Computed values

RbYSe₂ (#166) by r2SCAN+rVV10 => total magnetic moment per atom 0.0 μB per atom
WMoSe₂S₂ (#187) by HSE06+D3 => total magnetic moment per atom 0.0 μB per atom
AgTaO₃ (#127) by r2SCAN => total magnetic moment per atom 0.0 μB per atom
LiGa₂SbSe₂ (#119) by r2SCAN+rVV10 => total magnetic moment per atom 0.0 μB per atom
NbSe₂Br₂ (#12) by r2SCAN+rVV10 => total magnetic moment per atom 0.0 μB per atom
Li₃BP₂O₈ (#2) by r2SCAN => total magnetic moment per atom 0.0 μB per atom
IrPd₆Pt₉P₂ (#12) by r2SCAN => total magnetic moment per atom 0.0 μB per atom
Nb7Bi (Pm-3) by r2SCAN => total magnetic moment per atom 0.0 μB per atom
HfNiSb (#62) by r2SCAN => total magnetic moment per atom 0.0 μB per atom
Ca₂BeSi₃ (#156) by r2SCAN => total magnetic moment per atom 0.0 μB per atom
Hf2S (P63/mmc) by HSE06+D3 => total magnetic moment per atom 0.0 μB per atom
CaMg₄Pd (#51) by r2SCAN => total magnetic moment per atom 0.0 μB per atom
Pd₅GaBi (#123) by r2SCAN => total magnetic moment per atom 0.0 μB per atom
Nb₄Fe₄Si₇ (#139) by r2SCAN => total magnetic moment per atom 0.0 μB per atom
InAlP₂ (#33) by r2SCAN => total magnetic moment per atom 0.0 μB per atom
IrSbSe (#29) by r2SCAN => total magnetic moment per atom 0.0 μB per atom
Sr₂HoSbO₆ (#14) by r2SCAN (remark: 4f moments left out) => total magnetic moment per atom 0.0 μB per atom
CsK₂BP₂ (#139) by r2SCAN+rVV10 => total magnetic moment per atom 0.0 μB per atom
TlF (#57) by vdW-DF-cx => total magnetic moment per atom 0.0 μB per atom
Li₄CdAs₂ (#160) by r2SCAN+rVV10 => total magnetic moment per atom 0.0 μB per atom
KTaSe2 (P63/mmc) by r2SCAN => total magnetic moment per atom 0.0 μB per atom
CaN₂ (#71) by r2SCAN => total magnetic moment per atom 0.0 μB per atom
ScFeGa₅ (#123) by r2SCAN => total magnetic moment per atom 0.0 μB per atom
Ni3Al7 (Im-3m) by r2SCAN => total magnetic moment per atom 0.0 μB per atom